a Si dangling bond (backed by three O) near the interface of SiO2 on Si(001) (model 2), 2.6 Å into the amorphous SiO2 from interface 1, total charge 0, reaction: Si• + H2S → Si-SH + H / HISS (remark: one path at one site in one model; the bonds that change differ from those named; the released atom ends up bonded, not free; an end point may not be fully relaxed; not checked against measurements) / energy of the final state relative to the neutral dangling bond alone and H2S in the gas: -0.19 eV